Calculated properties

We ran r²SCAN on Au3PS4 (I-42m) and found that its ρ is 7.399 g cm⁻³, its mean nearest-neighbour (NN) spacing is 2.245 Å, its cell length a is 5.576 Å, its unit-cell parameter c is 10.83 Å and its average distance from the Au site to its 4 nearest neighbors is 2.509 Å.
We ran r²SCAN on zinc silicon nitride (R-3m) (+0.5% uniaxial deformation along [0001]) and found that its E_strain is 0.351 meV atom⁻¹ and its uniaxial tensile stress (negative in compression) is 2.547 GPa.
We ran GGA-PBEsol on Ti2NiPd5 (I4/mmm) and found that its incompressibility is 209 GPa.
We ran rVV10 on NS2O (P-1) (at 2 GPa) and found that its V/N is 16.4 A^3/atom.
We ran HSE06 on AgPd (P4/nmm) (periodic 2/2 multilayer) and found that its calculated band-gap energy is 0.00 eV.
Experiment gives LuFeO3 (orthoferrite, Pnma) a saturation moment per atom of 0.0108 μB (in a saturating field, weak ferromagnetic moment of canted antiferromagnet). When LuFeO3 (R-3c) is calculated with HSE06, the net magnetization is 1.00 μ_B/atom.
We ran HSE06 on SrMg4Sc (F-43m) (+2.4% uniaxial deformation along [110]) and found that its DOS within ~0.2 eV of EF is 0.589 states/eV per atom, its E_strain is 2.093 meV atom⁻¹ and its uniaxial tensile stress (negative in compression) is 1.171 GPa.
When Rb2Ga2SiGe (P-6m2) ((0001) in-plane biaxial strain of +2%) is calculated with HSE06, the calculated lowest direct band-gap energy E_dir is 0.606 eV, the E_strain is 8.962 meV atom⁻¹ and the average of the two in-plane principal stresses (tension taken as positive) is 2.283 GPa.